Computed values

tetragonal SSb<sub>2</sub>Sr<sub>4</sub> [I4/mmm, no. 139]
functional: HSEsol
calculated E<sub>gap</sub>: 1.34 eV

cubic AlFe<sub>4</sub>Hf [F-43m, no. 216], collinear uudd ordering
functional: PBEsol
remark: doubtful
energy difference E − E(ferromagnetic start): 137.5 meV per Fe atom